Calculated properties

With rev-vdW-DF2, we obtain for adsorbed N(CH₃)₃ on the (0001) surface of ruthenium (in-plane cell area 1.02 nm²) (remark: at best metastable in rev-vdW-DF2) a surface work function at 3.9 adsorbates/nm² of 2.73 eV and a mean atoms-in-molecules (Bader) net charge per adsorbate at 3.9 per square nanometre of -0.01 e.
Calculations on an overlayer of PF₃ species on the NiSi(010) slab terminated by both Ni and Si atoms (bulk axes b < a < c) (in-plane cell area 1.16 nm²) with rev-vdW-DF2 yield a surface work function at 0.9 adsorbates/nm² of 5.13 eV, a mean atoms-in-molecules (Bader) net charge per adsorbate at 0.9 per square nanometre of -0.07 e, a surface work function at 1.7 adsorbates/nm² of 5.20 eV, a mean atoms-in-molecules (Bader) net charge per adsorbate at 1.7 per square nanometre of -0.06 e, a surface work function at 2.6 adsorbates/nm² of 5.25 eV and a mean atoms-in-molecules (Bader) net charge per adsorbate at 2.6 per square nanometre of -0.05 e.
With RPBE on rescaled r²SCAN geometries, we obtain for a free-standing 0.44 nm thick (111) film of Ir in Fm-3m (2 atomic layers) (remark: this method missed its lab check on elements' work functions) a work function of 5.29 eV.
With rev-vdW-DF2, we obtain for B adlayer on the Mo(110) surface (in-plane cell area 1.12 nm²) (remark: lies above a mixture of thinner and denser layers in rev-vdW-DF2) a surface work function at 2.7 adsorbates/nm² of 5.09 eV, a mean atoms-in-molecules (Bader) net charge per adsorbate at 2.7 per square nanometre of -0.49 e, a surface work function at 8.0 adsorbates/nm² of 5.07 eV, a mean atoms-in-molecules (Bader) net charge per adsorbate at 8.0 per square nanometre of -0.41 e, a surface work function at 14.3 adsorbates/nm² of 5.65 eV and a mean atoms-in-molecules (Bader) net charge per adsorbate at 14.3 per square nanometre of -0.32 e.